1. TiN(111), with a full layer of O in the places of the next N, and H on one O in three, C atom (in CH3O3S, which has no bond to the surface; bonded to 3 H and S) of reacted MeSO3H (split into CH3O3S (with no bond to the surface) and H (on O)), coverage 1.08 per nm²: r²SCAN on r²SCAN+rVV10 geometries (remark: an idealized termination; other products may be lower) Bader charge of C (ground state) -0.21 e
2. substitutional N_O defect at the (100) 180° domain wall of Pca2_1 HfO2, tetragonal mode in phase across the wall, in-register polar layers, -1 charge state, defect position (0.25, 0.25, 0.25) in nonpolar parent cell units, O site of coordination number 4, one defect every 51 Å² of wall: LDA on r²SCAN+rVV10 geometries (remark: not checked against measurements; uncorrected for its images' field, which can attract the wall) size of its energy difference between the two domains 0.005 eV
3. HfO2(-111) (monoclinic, hydroxylated, terminal OH 2.3/nm², bridging OH 2.3/nm²), band of the bend of OH bonded to two Hf (the 4th highest in wavenumber of 4 such; one mode per cell) at the reacting site before the step (O)2HfCl2* + H2O → (O)2HfCl(OH)* + HCl (earlier: HfCl4 binds at O-H and loses Cl as HCl, then the grafted group loses Cl as HCl to another O-H), lateral cell size 1.3 nm²: GGA-PBEsol (remark: such values missed their lab check in r2SCAN+rVV10) harmonic wavenumber 851 cm-1
4. V_O in amorphous Ga-Zn-O (Ga:Zn = 1:5 at. ratio), realization no. 2 of the 150-atom cell: DD-PBE0 + transition-state theory with r²SCAN prefactors (remark: a learned potential made the glass; not checked against measurements) log10 of the defect's diffusivity in cm²/s (at 100 °C, Fermi level at the conduction band minimum, with trapping at charge 0) -41.5, log10 of the defect's diffusivity in cm²/s (at 200 °C, Fermi level at the conduction band minimum, with trapping at charge 0) -33.0, log10 of the defect's diffusivity in cm²/s (at 300 °C, Fermi level at the conduction band minimum, with trapping at charge 0) -27.4, log10 of the defect's diffusivity in cm²/s (at 400 °C, Fermi level at the conduction band minimum, with trapping at charge 0) -23.4
5. AlH3(NMe3) adsorbed on bare Cu(111), coverage 1.14 per nm², intact: rev-vdW-DF2 (remark: at best metastable, as a reacted form is lower in r2SCAN+rVV10) shortest bond from adsorbate Al to surface Cu 2.50 Å
6. rhombohedral zinc indium gallium oxide (ZnInGaO4) in R3m, vanadium at the zinc position, modeled as ordered, 1 x 10^20 defects per cm^3 of charge +3, ignoring phonon scattering by free carriers, mean over all directions: PBEsol (partly with r²SCAN force constants) + T-matrix and Boltzmann transport (remark: the same calculation in r2SCAN missed its lab check on dopants that give free carriers; the defect's scattering is probably a little low; the real, disordered material conducts heat much less well) lattice thermal conductivity at 300 K (free paths limited by boundaries to 20 nm) 4.27 W/(m K), lattice thermal conductivity at 300 K (free paths limited by boundaries to 100 nm) 6.80 W/(m K), lattice thermal conductivity at 300 K (free paths limited by boundaries to 1000 nm) 11.3 W/(m K)
7. quartz (SiO2) in P3221, germanium–fluorine defect pair (Ge_Si–F_i), charge 0, spin 1/2, about C1 symmetry, nucleus: O with 2 Si at 1.61 Å, 2.75 Å from the atom with the most spin: HSE (remark: HSE06, which gave the structure, may spread the hole too far) isotropic ¹⁷O hyperfine coupling a -6.20 MHz, axial ¹⁷O hyperfine coupling b (A∥ = a + 2b) -2.77 MHz, quadrupole coupling eQVzz/h of ¹⁷O -5.57 MHz, field-gradient asymmetry η 0.21, net spin on the atom (in its Voronoi cell) 0.014 electrons, net s spin on the atom (in its PAW sphere) 0.001 electrons
8. e + W(CO)5(OH2) → CO + W(CO)4(OH2)+ + 2e (dissociative ionization, gas phase): ωB97M-V//ωB97X-D3(BJ) (remark: not checked against measurements; far from the other functionals) thermochemical threshold energy at 0 K 8.70 eV
9. wurtzite BeO in P63mc, P on O's site: r²SCAN with HSE06 band edges (remark: such peaks were too low in GaN; this method missed its lab check on levels) emission peak if radiative (electron capture at charge 0) 3.89 eV
10. product complex for the gas-phase ligand-exchange reaction MoOF4 + BH3 → MoH(O)F3 + BH2F, spin singlet: ωB97X-D3(BJ) B-F distance (bond that the reaction forms) 1.44 Å, B-F Mayer bond order (bond that the reaction forms) 0.79
11. clean Si(001)-(2×1) surface, reaction GeH3SiH3(g) → GeH3* + SiH3* (dissociative adsorption; the two halves go to opposite ends of two neighbouring dimers) at whichever two nearby dimer atoms give the lowest path (bare Si and bare Si), 2.36 nm² slab cell: rev-vdW-DF2//r²SCAN+rVV10 (remark: not checked against measurements; other bonds change too) reaction energy (from the separated reactants to the product) -3.08 eV
12. gas-phase ion-pair formation e⁻ + RhH(chd) → Rh(chd)⁺ + H⁻ + e⁻, chd: 1,3-cyclohexadiene: ωB97M-V//ωB97X-D3(BJ) (remark: not checked against measurements) thermochemical threshold energy at 0 K 8.00 eV